Simulation summary

sinoite (Si2ON2), molybdenum replacing silicon (Mo_Si)
functional: DD-RSH-CAM
distance from the Mo atom to its nearest neighbour, O (charge -4): 2.08 Å
displacement of the Mo atom from the lattice site (charge -4): 0.77 Å